Computed values

Q: What does r2SCAN+rVV10 give for Y$_2$SbTeCl (space group R3m, #160)?
A: The bulk modulus is 33 GPa.

Task: estimate the GGA-PBEsol result for Ti$_2$Co$_3$IrIn$_2$ (space group Pn$\bar{3}$m, #224).
Answer: shear modulus 66 GPa and Young's modulus 178 GPa

Task: estimate the r2SCAN+rVV10 result for the (113) surface plane of ScCoPdIn (space group P4/nmm, #129).
Answer: surface energy 1.9 J/m2

Task: estimate the r2SCAN+U result for NiFeInO$_4$ (space group R3m, #160).
Answer: density 6.20 g/cm³

Q: What does r2SCAN+U give for brannerite-type ZnV2O6 (space group C2/m)?
A: The density is 4.38 g/cm³.
When ZnV2O6 (C2) is measured, the density is 4350 kg/m³, or 4.35 g/cm³.

Q: What does r2SCAN+rVV10 give for Sc$_2$SnO$_5$ (space group C2/c, #15) (no spin)?
A: The density is 4.94 g/cm³ and the cohesive energy is 6.41 eV/atom.

Task: estimate the r²SCAN result for MnAl$_9$Si$_2$ (space group P$\bar{3}$m1, #164).
Answer: volume 15 Å³/atom

Task: estimate the r²SCAN result for Mg$_2$IrO$_4$ (space group Pbam, #55).
Answer: density 6.85 g/cm³, energy above competing phases 113 meV/atom, cohesive energy 5.12 eV/atom and states at Fermi level 0.16 per eV per atom

Q: What does r²SCAN give for cubic sodium tetraselenophosphate (space group I$\bar{4}$3m, #217)?
A: The density is 3.56 g/cm³, the energy above competing phases is -20 meV/atom and the cohesive energy is 3.01 eV/atom.

Q: What does r²SCAN give for Ru$_6$Si (space group Amm2, #38)?
A: The volume is 13 Å³/atom.

Task: estimate the r2SCAN+rVV10 result for YMg$_2$O$_2$(PO$_4$) (space group P$\bar{1}$, #2).
Answer: volume 12 Å³/atom

Task: estimate the r2SCAN+rVV10 result for SrCaMoO5 (space group P212121).
Answer: calculated least direct gap 3.39 eV